Q: What does optPBE-vdW give for hexagonal InSn(11-20) surface [P-6m2] (4.9 Å film) (remark: doubtful: it includes the strain energy of another functional's geometry)?
A: The surface energy γ is 0.39 J/m^2.

Q: What does SevenNet-0 (machine-learned potential) give for monoclinic ZnWO4(001) surface [P21/c] (10.3 Å film)?
A: The surface energy γ is 0.78 J/m^2.

Q: What does LDA give for monoclinic Pt5B2(110) surface [C2/c] (9.0 Å film) (remark: doubtful: it includes the strain energy of another functional's geometry)?
A: The surface energy γ is 2.24 J/m^2.

Q: What does SOGGA give for the (100) surface of Sc5AsTe5 [C2/m] (12.0 Å film) (remark: doubtful: it includes the strain energy of another functional's geometry)?
A: The surface energy γ is 1.08 J/m^2.

Q: What does HSE06 give for monoclinic Mo2AsS2(010) surface [P21/m] (9.5 Å film) (remark: doubtful: it includes the strain energy of another functional's geometry)?
A: The surface energy γ is 1.23 J/m^2.

Task: estimate the optB88-vdW result for orthorhombic La2Ni2Ga(100) surface [Cmmm] (7.9 Å film) (remark: doubtful: it includes the strain energy of another functional's geometry).
Answer: surface energy γ 1.41 J/m^2

Q: What does r2SCAN give for rhombohedral Ru5Co2(11-20) surface [R-3m] (6.6 Å film) (remark: doubtful: it includes the strain energy of another functional's geometry)?
A: The surface energy γ is 2.73 J/m^2.

Q: What does PBEsol give for the (110) surface of Ca3Mg4La [P4/mmm] (5.5 Å film)?
A: The surface energy γ is 0.68 J/m^2.

Q: What does PBEsol give for trigonal TiNbCAs(11-20) surface [P-3m1] (4.9 Å film)?
A: The surface energy γ is 2.48 J/m^2.

Q: What does r2SCAN give for orthorhombic BiNbO4(110) surface [Cmc21] (3.8 Å film)?
A: The surface energy γ is 0.42 J/m^2.

Q: What does r2SCAN+D3(BJ) give for tetragonal Sr2Cu(101) surface [I4/mmm] (11.0 Å film)?
A: The surface energy γ is 0.64 J/m^2.

Task: estimate the SevenNet-l3i5 (machine-learned potential) result for rhombohedral Zr2GaN(11-20) surface [R3m] (6.4 Å film) (remark: doubtful).
Answer: surface energy γ 1.17 J/m^2

Q: What does HSE12 give for the (11-20) surface of Ti4BiN2S [P-6m2] (4.8 Å film) (remark: doubtful: it includes the strain energy of another functional's geometry)?
A: The surface energy γ is 1.41 J/m^2.

Task: estimate the PBEsol result for orthorhombic RbAgH2Br4(100) surface [I222] (9.2 Å film).
Answer: surface energy γ 0.24 J/m^2

Q: What does HSE06 give for tetragonal TaV2Fe3(101) surface [P4/mmm] (10.7 Å film) (remark: doubtful: it includes the strain energy of another functional's geometry)?
A: The surface energy γ is 3.31 J/m^2.

Q: What does HSE06 give for orthorhombic AuSb(100) surface [Pnma] (12.3 Å film) (remark: doubtful: it includes the strain energy of another functional's geometry)?
A: The surface energy γ is 0.59 J/m^2.

Q: What does PBEsol give for cubic NbCr(110) surface [Pm-3m] (6.5 Å film)?
A: The surface energy γ is 2.88 J/m^2.

Q: What does LDA give for monoclinic TiNiCu2(010) surface [P21/m] (7.5 Å film) (remark: doubtful: it includes the strain energy of another functional's geometry)?
A: The surface energy γ is 2.24 J/m^2.

Q: What does BEEF-vdW give for tetragonal GdCoSi3(100) surface [I4mm] (8.1 Å film) (remark: doubtful: it includes the strain energy of another functional's geometry)?
A: The surface energy γ is 1.34 J/m^2.

Task: estimate the HSE06 result for the (010) surface of Mn5FeCo6 [Cmmm] (11.9 Å film) (remark: doubtful: it includes the strain energy of another functional's geometry).
Answer: surface energy γ 1.26 J/m^2

Task: estimate the LDA result for orthorhombic IrNi5(010) surface [Amm2] (5.1 Å film) (remark: doubtful: it includes the strain energy of another functional's geometry).
Answer: surface energy γ 3.43 J/m^2

Task: estimate the PET-OMat-S (machine-learned potential) result for hexagonal Mg3RuRh2Sn3(10-10) surface [P-62m] (19.5 Å film).
Answer: surface energy γ 1.16 J/m^2

Task: estimate the vdW-DF-cx result for monoclinic PdAu2Sn6(100) surface [C2/m] (20.2 Å film) (remark: doubtful: it includes the strain energy of another functional's geometry).
Answer: surface energy γ 0.87 J/m^2

Task: estimate the MACE-MPA-0 (machine-learned potential) result for tetragonal FePtCu2(110) surface [P4mm] (9.5 Å film).
Answer: surface energy γ 1.68 J/m^2

Task: estimate the HSE06 result for cubic Mn2RuSn(110) surface [F-43m] (6.4 Å film) (remark: doubtful: it includes the strain energy of another functional's geometry).
Answer: surface energy γ 1.18 J/m^2

Q: What does BEEF-vdW give for the (100) surface of CdZn4SeTe4 [Imm2] (6.4 Å film) (remark: doubtful: it includes the strain energy of another functional's geometry)?
A: The surface energy γ is 0.31 J/m^2.

Q: What does PET-OMat-S (machine-learned potential) give for hexagonal AuIn(10-10) surface [P63/mmc] (11.2 Å film)?
A: The surface energy γ is 0.45 J/m^2.

Q: What does r2SCAN give for trigonal NiCu5(11-20) surface [P-3m1] (5.0 Å film)?
A: The surface energy γ is 1.98 J/m^2.

Q: What does LDA give for hexagonal NbAu2(10-10) surface [P6/mmm] (4.0 Å film) (remark: doubtful: it includes the strain energy of another functional's geometry)?
A: The surface energy γ is 2.18 J/m^2.

Task: estimate the PET-MAD-S 1.6 (machine-learned potential) result for tetragonal HfRh2Al5(100) surface [I4/mmm] (6.1 Å film).
Answer: surface energy γ 2.04 J/m^2

Task: estimate the r2SCAN result for tetragonal MnCo4(101) surface [I4/m] (8.7 Å film).
Answer: surface energy γ 2.71 J/m^2

Q: What does LDA give for tetragonal AgCd2GaO4(100) surface [I-42m] (12.8 Å film) (remark: doubtful: it includes the strain energy of another functional's geometry)?
A: The surface energy γ is 1.27 J/m^2.